DFT results

Within r²SCAN, Nb on Mo's site next to P on S's site in 2H-MoS2 (P63/mmc) (2H polytype, at the measured lattice, charge 0) (remark: such values missed their lab check, which had only other elements) is found to have a S 2p E<sub>B</sub>(defective) − E<sub>B</sub>(pristine) in the initial-state picture for an atom 4.0 Å from the defect centre of -0.23 eV, a S 2p core-electron binding energy shift ΔCEBE referenced to defect-free bulk (initial-state model, mean of 2 atoms at a distance of 4.1 Å from the defect centre) of -0.15 eV and a Mo 3d core-electron binding energy shift ΔCEBE referenced to defect-free bulk (initial-state model, mean of 2 atoms at a distance of 4.1 Å from the defect centre) of -0.21 eV.